Calculated properties

SrFe2ZrO6 (Pmn21), (110) surface, 8.8 Å film / HSE06 (remark: not the ground state; doubtful: it includes the strain energy of another functional's geometry) / E_surf: 1.55 J/m²
In2GaP2As (010) surface (Cm, No. 8), 10.2 Å thick / PET-OMAD-S+D3(BJ) (machine-learned potential) / E_surf: 0.92 J/m²
Zr3RhN (110) surface (Cmcm, No. 63), 12.5 Å thick / r2SCAN / E_surf: 2.05 J/m²
Na3CrO4 (100) surface (I-42m, No. 121), 12.5 Å thick / HSE06 (remark: doubtful: it includes the strain energy of another functional's geometry) / E_surf: 0.80 J/m²
MnAgZn (110) surface (P4/nmm, No. 129), 3.9 Å thick / HSE06 (remark: doubtful: it includes the strain energy of another functional's geometry) / E_surf: 1.48 J/m²
SiS2 (010) surface (Pna2_1, No. 33), 11.6 Å thick / LDA (remark: doubtful: it includes the strain energy of another functional's geometry) / E_surf: 0.76 J/m²
ordered In0.8Al0.2As0.6Sb0.4 (11-20) surface (R3m, No. 160), 8.7 Å thick / r2SCAN / E_surf: 0.45 J/m²
Ni3AgSn3 (Cm), (010) surface, 8.2 Å film / PET-OMat-S (machine-learned potential) / E_surf: 0.93 J/m²
fluorite-type AuIn2 (311) surface, 11.8 Å thick / r2SCAN / E_surf: 0.81 J/m²
Ag4SbSe4 (110) surface (C2/m, No. 12), 11.0 Å thick / PBEsol / E_surf: 0.20 J/m²
AgCu3 (110) surface (P4/mmm, No. 123), 3.8 Å thick / r2SCAN / E_surf: 1.42 J/m²
CaNiO3 (100) surface (I4/mcm, No. 140), 7.6 Å thick / r2SCAN / E_surf: 1.06 J/m²